Simulation summary

At the MACE-MPA-0+D3(BJ) (machine-learned potential) level, Si₃GeO₈ [P3] (remark: doubtful: the cell and its end members may not have kept one structure) shows an energy of mixing from SiO2 and GeO2 in the P6322 structure of 4.459 meV/atom.
According to r²SCAN, SiGeO₄ [P6₃] (remark: doubtful: the cell and its end members may not have kept one structure) has an energy of mixing from SiO2 and GeO2 in the P6322 structure of 9.935 meV/atom.